PET-OMAD-S (machine-learned potential) gives WSiGe in Amm2, #38 a shear modulus (Hill average) of 96.17 GPa, a Young's modulus (Hill average) of 247.6 GPa, a highest zone-centre vibration of the computed cell of 342.8 cm⁻¹, a Poisson's ratio (Hill average) of 0.287, a longitudinal speed of sound in a polycrystal of 5.417 km/s and a transverse speed of sound in a polycrystal of 2.960 km/s. MACE-MPA-0+D3(BJ) (machine-learned potential) gives TiGeN2O in Cc, #9 a shear modulus (Hill average) of 31.28 GPa, a Young's modulus (Hill average) of 73.80 GPa, a Poisson's ratio (Hill average) of 0.180, a longitudinal speed of sound in a polycrystal of 4.711 km/s, a transverse speed of sound in a polycrystal of 2.944 km/s and an elastic Debye temperature of 390.3 K.